## germanium, (N_Ge + O_i) complex, at the measured lattice, charge 0, spin 1/2, about C1 symmetry, nucleus: Ge with 4 Ge at 2.45 Å, 4.01 Å from the atom with the most spin
r2SCAN on HSE06 geometries results
remark: the isotropic part lacks core polarization
isotropic ⁷³Ge hyperfine coupling a: -17.6 MHz
axial ⁷³Ge hyperfine coupling b (A∥ = a + 2b): -1.99 MHz